| Crystal | Case | Functional | Remark | Overall reaction energy per atom removed [eV] |
|---|---|---|---|---|
| fluorinated monoclinic ZrO<sub>2</sub>(-111) surface at a F coverage of 18.0 nm⁻² | reaction Zr* + 4 F* + iPrOH(g) → Zr vacancy + ZrF3(OiPr)(g) + HF(g) at a top Zr atom (originally bonded to 6 F; already out on the surface, 6.4 Å from its lattice site), in a rebuilt form of the surface, 1.33 nm² cell | r²SCAN+rVV10 | this method missed its lab check on which materials etch; the surface has many rebuilt forms, and lower ones may exist; the surface is metastable, as it has a lower form | 2.88 |